First-principles data

Compound, Space group, Method, Volume [Å³ per atom]
MgZnGe2O6, "R3, no. 146", DFT-PBE, 10.2